formula & case & method & remark & BE(Cl 2p3/2) relative to E$_{vac}$ of the surface prior to adsorption (single-line experimental calibration) [eV] \\
\hline
clean monoclinic HfO$_2$(-111) surface & Cl atom (in Cl3Si; bonded to Si, and to Hf of the surface) of the adsorbed product of the step SiCl4 → SiCl3* + Cl*, adsorbed at an areal density of 0.76/nm² & HSE06 ΔSCF on r2SCAN+rVV10 geometries & its lab check passed, but had no case like this; the product may have lower forms & 205.64 \\